Crystal, Space group, System, Method, Remark, Result
alpha-quartz SiO2, P3221, "Fe migration by the interstitial mechanism, path: the lowest for long-range travel along one line, charge +1", hybrid DFT (HSE06), not checked against measurements, Em 0.11 eV; migration volume ΔVm = ∂Em/∂P -5.2 Å^3
isolated slab with 8 metal-atom layers built from bulk ferroelectric Pca21 HfO2 in the (011) orientation, -, "c-axis polarization, per 37 Å² cell: 2 extra OH⁻ on the positive side, 2 extra H⁺ on the negative side", LDA on r²SCAN+rVV10 geometries, not checked against measurements; includes the effect of the field from its faces' net charge; it may have no barrier to the lower form; only metastable, "slab energy in excess of the bulk crystal and free H2O at 0 K, divided by the total area of both surfaces 1.062 J m⁻²; ΔE vs. bulk m-phase (P21/c) and free H2O at 0 K 356.2 meV per cation"
clean Cu(111), -, "surface Cu atom (bonded to H and 9 Cu, and to Si of the adsorbate; 0.1 Å above the adsorbate-free surface's top heavy atom) beside reacted SiHCl3 (split into Cl2HSi (on Cu) and Cl (on Cu)), θ = 1.14 nm⁻²", r²SCAN on r²SCAN+rVV10 geometries, other products may be lower, "ground-state partial charge on Cu from Bader analysis 0.04 e; final-state Bader charge of Cu, including the core-hole charge 0.56 e"
"Si0.5Ge0.5(100)-(2×1), with one Cl on each dimer atom", -, "recoil ejection of Cl from the surface, kick along the outward normal to the Cl atom, which has 1 Cl-Ge bond to the surface and is outermost, 1.22 nm² cell at 0 K", RPBE on r²SCAN geometries, not checked against measurements, energy cost of removing a neutral chlorine atom with all atomic positions fixed 3.27 eV
an isolated pair of neutral Ni and Ag atoms, -, "lowest electronic state found, relative to the separate atoms", scalar-relativistic Hartree-Fock, not checked against measurements, interaction energy at a separation of 1.3 Å 40.46 eV; interaction energy at a separation of 1.4 Å 26.61 eV; interaction energy at a separation of 1.5 Å 17.66 eV; interaction energy at a separation of 1.6 Å 11.74 eV; interaction energy at a separation of 1.8 Å 5.097 eV; interaction energy at a separation of 2 Å 2.121 eV
β-Si3N4(0001) with NH2 and NH coverages of 6.0 and 6.0 nm⁻², -, "band of the symmetric N-H stretch of weakly hydrogen-bonded NH2 bonded to Si (one mode per cell) at the reacting site after the step N-MoCl4* + NH3 → N-MoCl3(NH2)* + HCl (earlier: MoCl5 binds at N-H and loses Cl as HCl; one surface proton had also moved), lateral cell size 1.5 nm²", r²SCAN+rVV10, such values missed their lab check in r2SCAN+rVV10; the product may have lower forms, harmonic frequency ω 3482 cm-1; ν̃_harm with H replaced by ²H 2519 cm-1
amorphous InGaZnO4 (cooled at 3 K/ps), -, "O atom (bonded to 1 In, 1 Ga and 1 Zn; to 1 In, 1 Ga and 2 Zn without the defect; 2.84 Å from the defect) at an O vacancy (charge 0; the missing O was bonded to 1 In and 2 Ga; nearest metals Ga at 1.7 Å, In at 1.9 Å, Ga at 2.4 Å, In at 3.3 Å and Ga at 3.4 Å)", DFT (r2SCAN), not checked against measurements; a learned potential made the glass; with the core hole its sign may differ, "O 1s binding energy shift in the initial-state approximation, relative to the O mean in the pristine film -0.09 eV; initial-state O 1s core-level shift (CLS) from the same atom's binding energy in the pristine structure -0.15 eV"
Se-site C in free-standing 1T-ZrSe2 single layer, -, -, dielectric-dependent range-separated hybrid r²SCAN, depends on the cell's size; such values missed their lab check, (+2/0) charge transition level above the VBM 0.46 eV; (+2/0) charge transition level below the CBM 1.37 eV; (+2/0) transition level referenced to vacuum -6.04 eV; (0/-2) charge transition level above the VBM 0.75 eV; (0/-2) charge transition level below the CBM 1.08 eV; (0/-2) transition level referenced to vacuum -5.75 eV
clean Mo(110), -, "reaction TaCl5 → TaCl4* + Cl* at a full inhibitor layer of (dimethylamino)trimethylsilane (bound by SiMe3(NMe2) → SiC5H14N* + ½ H2; 2.0 per nm²), less one molecule per cell,, lateral cell area: 1.54 nm²", r²SCAN+rVV10, not checked against measurements, "transition-state energy relative to the separated reactants -4.92 eV; barrier height measured from the adsorbed state 0.02 eV; reaction energy before product desorption, relative to the separated reactants -4.97 eV"
PdSi, "Pnma, No. 62", paired Pd and Si vacancies, PBEsol + transition-state theory with r²SCAN vibrations, the same calculation in r2SCAN missed its lab check on diffusion in compounds; a lower path may exist, log10 of the defect diffusion coefficient along the c axis in cm²/s at 300 °C -9.2
Ir(211) with adsorbed BH, -, -, rev-vdW-DF2, this method missed its lab check, formation energy with BH3(g) and H2(g) as reference states -2.54 eV
a-In–Ga–Zn–O with cation ratio In:Ga:Zn = 1:3:2, -, "In atom (bonded to 5 O at 2.08 to 2.24 Å), defect-free, melt-quenched sample 2", DFT (r2SCAN), "such values missed their lab check, which had only other elements; a learned potential made the glass", nuclear quadrupole interaction constant C_Q(¹¹⁵In) 331 MHz; EFG tensor asymmetry 0.45
cubic GaAs, -, "Ga vacancy (V_{Ga}), charge -1, spin 1, about C3v symmetry, nucleus: Ga with 4 As at 2.43 to 2.48 Å, 4.58 Å from the atom with the most spin, mean of 3 alike", hybrid DFT (HSE06), probably depends on the cell's size; the isotropic part lacks core polarization, ⁶⁹Ga principal hyperfine coupling constant (smallest in magnitude) 3.36 MHz; gallium-69 hyperfine parameter along the principal axis of second-strongest coupling 3.56 MHz; largest-magnitude principal value of the ⁶⁹Ga hyperfine tensor 7.37 MHz
clean Ru(0001), -, "N atom (in C6H18N3Si; bonded to 2 C and Si, and to Ru of the surface; one of 2 alike) of reacted SiH(NMe2)3 (split into C6H18N3Si (on Ru) and H (on Ru)), θ = 0.99 nm⁻²", PBEsol ΔSCF on r²SCAN+rVV10 geometries, "its lab check passed, but had no case like this; other products may be lower", "EB(N 1s) (EF = 0, calibrated to one experimental line) 399.18 eV"
BeTe, "F-43m, No. 216", "(110) antiphase boundary, image separation of 30 Å", TASK on r²SCAN geometries, not checked against measurements, calculated band-gap shrinkage 3.005 eV; valence-band offset relative to the perfect crystal (positive when the edge is higher) 1.400 eV; conduction band minimum relative to that of the pristine bulk -1.605 eV
In-Zn-O in the amorphous phase (In:Zn at. ratio 5:1), -, "In atom (neighbours O at 2.09, 2.13, 2.18, 2.18 and 2.18 Å; H at 1.87 Å; nearest metal In at 3.13 Å; 1.87 Å from the defect) at an O vacancy holding one H (charge -1; as H on metal; the missing O was bonded to 3 In; nearest metals In at 1.9 Å, In at 2.0 Å, In at 2.4 Å, In at 2.7 Å and Zn at 4.0 Å)", HSE06 ΔSCF on r²SCAN geometries, "not checked against measurements; a learned potential made the glass; the structure isn't a minimum in HSE06; it may ionize in a larger cell; metals trap two of the electrons, and in HSE06 such forms are almost never as stable as charge +1; without the cell's charged background, about 0.2 eV higher per unit of positive charge", ΔEB(In 3d) with respect to the pristine-film In average -0.66 eV
In-Zn-O in the amorphous phase (In:Zn at. ratio 1:3), -, "In atom (neighbours O at 2.11, 2.18, 2.19 and 2.27 Å; nearest metal Zn at 3.01 Å; 2.17 Å from the defect) with the most spin in its sphere at an O vacancy (charge +1; the missing O was bonded to 2 In and 1 Zn; nearest metals Zn at 1.8 Å, In at 2.2 Å, In at 2.3 Å, Zn at 3.2 Å and Zn at 3.3 Å)", LAK on r²SCAN geometries, a learned potential made the glass; it may ionize in a larger cell; this form is never the stable one in HSE06, site-projected s spin magnetisation (PAW sphere) 0.125 electrons; p component of the local spin magnetization in the PAW sphere 0.077 electrons; atomic d spin population ρd within the PAW radius -0.001 electrons
bare Co(0001), -, "reaction Hf(NMe2)4 → C8H23HfN4* + H* (by C-H scission; Hf(NMe2)4 = tetrakis(dimethylamido)hafnium) at a full inhibitor layer of (dimethylamino)trimethylsilane (bound by SiMe3(NMe2) → SiC5H14N* + ½ H2; 2.0 per nm²), 1.47 nm² cell, gas at 10 Pa", transition-state theory on r²SCAN+rVV10, "not checked against measurements; an unconfirmed saddle; assumes that the H is carried off; the inhibitors move aside, over an unknown barrier; with estimated vibrations", "lg(r_net / s⁻¹) per site, competing pathways excluded, T = 150 °C -7.8; lg(r_net / s⁻¹) per site, competing pathways excluded, T = 250 °C -7.4; lg(r_net / s⁻¹) per site, competing pathways excluded, T = 350 °C -7.0"
gas-phase reaction Al(iPr-amd)(C2H5)2 → Al(iPr-amd)(C2H5) + C2H5, -, "iPr-amd: N,N'-diisopropylacetamidinate", RPBE//PBE0-D3(BJ), not checked against measurements, ΔH_rxn at 298 K 274.8 kJ mol⁻¹
ZrO2, "Pca21, No. 29", Pd substitutional on Zr (Pd_{Zr}), DFT (r2SCAN), the spin is unsure, number of unpaired electrons (q = +1) 1; number of unpaired electrons (q = 0) 0.0; number of unpaired electrons (q = -1) 1; number of unpaired electrons (q = -3) 1; number of unpaired electrons (q = -4) 0.0; Pd local moment for q = +1 (PAW sphere) 0.12 μB
wurtzite GaN, P63mc, "Li on Ga's site next to a vacancy of N, net spin 0 μB at charge +1 and 1 μB at charge 0", HISS, one charge is never the lowest (negative U); this method missed its lab check, (+1/0) charge transition level above the VBM 1.85 eV; (+1/0) charge transition level below the CBM 2.21 eV
Pca2₁ HfO2 with 6.25% Si on the cation sites, -, "(001) film, 0% biaxial strain, Hf30Si2O64 SQS cell, single domain, axis 1 = long axis, axis 3 ∥ P (fluorite reference)", DFT (LDA), not checked against measurements, elastic tensor component C11 352 GPa; elastic tensor component C22 398 GPa; elastic tensor component C33 400 GPa; elastic tensor component C23 146 GPa; elastic tensor component C13 114 GPa; elastic tensor component C12 144 GPa
1H-CaAlSi, P-6m2, r2SCAN structure, DFT-PBEsol, -, ⟨vF⟩ 6.85 ×10⁵ m/s
homogeneous gas-phase silylation step AlCl3 + SiH4 → Al(SiH3)Cl2 + HCl, -, -, ωB97M-V//ωB97X-D3(BJ), -, "κ_Eckart (highest TS, 100 °C) 1.5; κ_Eckart (highest TS, 200 °C) 1.3; κ_Eckart (highest TS, 300 °C) 1.2; κ_Eckart (highest TS, 400 °C) 1.1"
diamond-cubic Ge, -, "B–H complex (B_{Ge}–H_{i}), most favourable atomic arrangement for each defect charge", DFT (r2SCAN), -, "relaxation volume ΔV_rel of the 0 charge state -9.9 Å^3; biaxial strain coefficient of the formation energy, (001) plane, tensile strain positive, charge state q = 0 58 meV/%; rate of change of the formation energy with uniaxial-stress tensile strain along [110], q = 0, lowest value over orientations 10 meV/%; strain sensitivity of the defect formation energy under [110] uniaxial tensile stress, signed maximum over orientations (q = 0) 47 meV/%"
gas-phase reaction LuMe3 → LuMe2 + Me, -, -, PBE0-D3(BJ), not checked against measurements, "bond dissociation energy at 298 K (as an enthalpy) 264.6 kJ mol⁻¹; ΔS(298 K, 1 bar) for the reaction 141 J/(mol K)"
"loss of one H atom from adsorbed CH3CHC to the surface, forming CH2CHC* and H*, on Si-terminated MoSi2(112) in the tetragonal phase", -, -, harmonic transition-state theory on rev-vdW-DF2, this method missed its lab check on barriers; the surface itself rearranges, log10 of the forward rate constant in s⁻¹ at 200 °C 7.5; log10 of the forward rate constant in s⁻¹ at 300 °C 8.5; log10 of the forward rate constant in s⁻¹ at 400 °C 9.2
"(111)-oriented CoSi2 with a bare surface ending in the atomic planes Si, Co, Si", -, "surface Si atom (bonded to 2 Co and Si, and to O of the adsorbate; 0.1 Å above the adsorbate-free surface's top heavy atom) beside adsorbed atomic O, θ = 0.91 nm⁻²", r²SCAN+rVV10, a bond of the surface opens, interatomic distance between bonded Si and Co atoms 2.21 angstrom; r(Si-Si) 2.56 angstrom; Si–O bond length to the adsorbate 1.71 angstrom
gaseous NF2⁻, -, "singlet, anion of: nitrogen difluoride", ωB97X-D3(BJ), -, harmonic normal-mode frequency no. 1 of 3 counted from the lowest 433 cm-1; harmonic normal-mode frequency no. 2 of 3 counted from the lowest 689 cm-1; harmonic normal-mode frequency no. 3 of 3 counted from the lowest 891 cm-1
gas-phase ion-pair formation e⁻ + Mg(OH)(OMe) → Mg(OMe)⁺ + OH⁻ + e⁻, -, -, PBE0-D3(BJ)//ωB97X-D3(BJ), not checked against measurements, 0 K thermochemical threshold energy 10.30 eV
Cu4Ti, "Pnma, No. 62", "DFT-r2SCAN optimised structure, b0 < a0 < c0", DFT-PBEsol, -, Sharvin conductance per unit area through the (111) plane 0.504 ×10¹⁵ S/m²
Al vacancy diffusion along the Σ3(112)[1-10] symmetric tilt grain boundary in CsCl-type NiAl, -, -, RPBE, not checked against measurements, "migration energy along [1-10] 1.41 eV; migration energy along [11-1] 1.72 eV; migration barrier along the easiest direction, referenced to bulk -0.24 eV; migration barrier in the easiest direction minus the bulk's, plus the segregation energy -0.57 eV"